Compound  Symmetry  Case  Method  Remark  Surface energy σ [J/m²]
(11-20) InS6Ti3 surface  R-3  11.6 Å thin film  DFT-r2SCAN  -  0.39
V4W5  C2/m  (010) surface, 4.3 Å film  r2SCAN+SOC  doubtful: it includes the strain energy of another functional's geometry  3.24
(100) La2S2ScTe2 surface  I4/mmm  11.9 Å thin film  DFT-r2SCAN  -  0.52
(001) CuHfTi surface  P4/nmm  10.6 Å thin film  HSEsol  doubtful: it includes the strain energy of another functional's geometry  2.88
MnFeNi2  R3m  (11-20) surface, 6.1 Å film  DFT-PBEsol  doubtful  2.83
YHfCoAs2  P63mc  (10-10) surface, 10.4 Å film  DFT-r2SCAN  -  1.91
(110) Al2CuPd surface  Fm-3m  6.4 Å thin film  EAM (force field)  -  1.21
(110) GaIr2W surface  P4/mmm  6.0 Å thin film  DFT (LDA)  doubtful: it includes the strain energy of another functional's geometry  3.21
(100) Ca2H4Pd surface  I4/mmm  8.8 Å thin film  DFT-PBEsol  -  1.08
(10-10) Cl6LiRb2Ti surface  P-3m1  18.1 Å thin film  DFT-PBEsol  -  0.11
SmPdP  P63/mmc  (11-20) surface, 4.1 Å film  DFT-PBEsol  -  1.40
Ba4SnF10  I4/m  (100) surface, 9.6 Å film  vdW-DF-cx  doubtful: it includes the strain energy of another functional's geometry  1.07
TiPdNiAu  I-4m2  (100) surface, 7.7 Å film  PET-OMat-S (machine-learned potential)  -  1.82
(11-20) Ni2TeY2 surface  P-6m2  8.0 Å thin film  SevenNet-0 (machine-learned potential)  -  0.93
(010) AsCsH surface  C2/m  8.5 Å thin film  DFT-HSE06  -  0.36
(010) AgAlCdTe3 surface  Cm  6.6 Å thin film  DFT-r2SCAN  -  0.29
(110) zinc-blende beryllium oxide surface  -  10.8 Å thin film  DFT-r2SCAN  -  1.66
(110) Fe2GeSi surface  P4/mmm  9.9 Å thin film  DFT-HSE06  doubtful: it includes the strain energy of another functional's geometry  1.71
(110) Co2Ga4Zr3 surface  C2/m  14.9 Å thin film  BEEF-vdW  doubtful: it includes the strain energy of another functional's geometry  1.76
(110) AlRh2Ta surface  P4/mmm  10.2 Å thin film  BEEF-vdW  doubtful: it includes the strain energy of another functional's geometry  2.36
(11-20) O6PbRaTe surface  P312  5.5 Å thin film  DFT-HSE06  -  0.76
(0001) Al3Cr surface  P63/mmc  4.5 Å thin film  DFT-HSE06  doubtful: it includes the strain energy of another functional's geometry  1.02
Ta3W5  P4/mmm  (110) surface, 11.3 Å film  DFT-r2SCAN  -  3.24
(10-10) Al3RuTa2 surface  P63/mmc  4.4 Å thin film  HSEsol+SOC  doubtful: it includes the strain energy of another functional's geometry  2.24
(11-20) BiCsGaH surface  P3m1  9.1 Å thin film  DFT-PBEsol  -  0.35
DyAl  Pm-3m  (110) surface, 10.1 Å film  MACE-MPA-0 (machine-learned potential)  -  1.01
(11-20) Cu2Se2Sr surface  P-3m1  6.2 Å thin film  rev-vdW-DF2  doubtful: it includes the strain energy of another functional's geometry  0.53
(10-10) GaHf6P2 surface  P-62m  18.5 Å thin film  DFT-HSE06  doubtful: it includes the strain energy of another functional's geometry  1.92
(100) HfMn2P2 surface  I4/mmm  3.8 Å thin film  PBEsol+SOC  doubtful: it includes the strain energy of another functional's geometry  2.21
Y3Pt2PdIn2Sn  Amm2  (010) surface, 6.6 Å film  DFT-r2SCAN  -  1.52
(11-20) AsGaIn3Sb3 surface  R3m  8.9 Å thin film  SevenNet-l3i5 (machine-learned potential)  -  0.30
(10-10) Se5TeZn6 surface  P31m  12.1 Å thin film  OFR2  doubtful: it includes the strain energy of another functional's geometry  0.38